r2SCAN on HSE06 geometries predicts that Co_In in bixbyite diindium trioxide [Ia-3] (charge +1, spin 1/2, on the In site with 6 O at a mean 2.18 Å, about S6 symmetry, nucleus: O with 4 In at 2.11 to 2.24 Å, 4.02 Å from the atom with the most spin, mean of 6 alike) has an eQV_zz/h at the ¹⁷O nucleus of 1.67 MHz and a spin density integrated over the atom's Voronoi cell of 0.002 electrons.

r²SCAN gives Cu on the Sc site at the Σ5 (310)[001] symmetric tilt grain boundary of L1_2 Al3Sc (0.95 solute atoms per nm²) (remark: not checked against measurements) a segregation energy at the most favourable site relative to the corresponding bulk Al3Sc site, negative if bound of -1.01 eV.

PBE0-D3(BJ) gives the gas-phase reaction Ru(EtCp)Et(CO)2 → Ru(EtCp)H(CO)2 + C2H4 (remark: not checked against measurements) an enthalpy of activation, ΔH‡, at T = 298 K for one step of 196.5 kJ mol⁻¹ and a single-step entropy of activation, ΔS‡, at 298 K and 1 bar of 2 J/(mol K).

GGA-PBEsol gives Σ3 [1-10]((55-7)/(-1-13)) asymmetric tilt GB of fcc Au (remark: the same calculation in r2SCAN missed its lab check; a lower structure may exist; may depend on the cell's size) a σ_GB (grain boundary energy) of 0.379 J/m2.

r2SCAN+rVV10 gives a surface N atom (bonded to H and 2 Si; donating an H bond to O; 0.3 Å below the adsorbate-free surface's top heavy atom) beside reacted acetylacetone (enol) (split into C5H7O2 (on N and Si) and H (on N)) on bare β-Si3N4(0001) (coverage 0.67 per nm²) (remark: the surface is metastable, as it has a lower form; other products may be lower) a d(N–H) of 1.02 angstrom, a length of the shortest nitrogen–silicon bond of 1.69 angstrom, a longest N-Si bond distance of 1.70 angstrom and a H···acceptor distance of the hydrogen bond donated to O of 2.24 angstrom.

HSE06 predicts that Vac_Sr in tetragonal strontium titanium trioxide (charge -1, spin 1/2, about C1 symmetry, nucleus: O with 2 Ti at 1.86 to 1.98 Å and 3 Sr at 2.68 to 2.83 Å, 2.79 Å from the atom with the most spin, mean of 2 alike) (remark: this charge is never the stable one; some of the distortion may be the host's own) has a local p-channel spin population (PAW-sphere projection) of 0.019 electrons.

r2SCAN+rVV10 predicts that the reaction Ru(dmbd)(CO)3 → C9H9O3Ru* + H* (by C-H scission; Ru(dmbd)(CO)3 = tricarbonyl(2,3-dimethylbutadiene)ruthenium) at a full inhibitor layer of ethanol (bound by EtOH → C2H5O* + ½ H2; 5.7 per nm²) on bare (0001) face of ruthenium (1.57 nm² cell) (remark: an unconfirmed saddle; the inhibitors move aside, over an unknown barrier) has a d(C–H) of the reacting pair at the TS of 1.64 angstrom, a d(H–Ru) of the reacting pair at the TS of 2.17 angstrom and a d(C–Ru) of the reacting pair at the TS of 2.29 angstrom.

PBE0-D3(BJ)//ωB97X-D3(BJ) gives the gas-phase reaction Al(CH3)3 + Si(NH2)4 → Al(NHSi(NH2)3)(CH3)2 + CH4 (second reactant: a molecular model of an amino group; surface modeled: silicon nitride) (remark: not checked against measurements; the new group bends back onto the metal, which a surface may not allow) an enthalpy of reaction at 298 K of -159.4 kJ mol⁻¹.